compound  space group  method  density [g/cc]  energy relative to the most stable decomposition products [meV/atom]  cohesive energy [eV atom⁻¹]  N(EF) [per eV per atom]
V4Pd5  I4/mmm  r2SCAN  9.40  42  4.59  0.64